DFT results

RbSnICl2 (space group No. 62) | HSE06 | calculated band gap: 1.50 eV
ordered Cs0.75Rb0.25I (space group No. 229) | r²SCAN | atomic volume: 47.8 Å3/atom
Fe2O(AsO4) (space group C2/c) | a study of an altermagnet's splitting in HSE06 (with r2SCAN+U's k-mesh correction) (remark: from a coarse k-mesh) | HSE06 mean altermagnetic band splitting: 0.140 eV
Hf2PS2 (space group No. 194) | r2SCAN+rVV10 | heat of formation: -1.61 eV per atom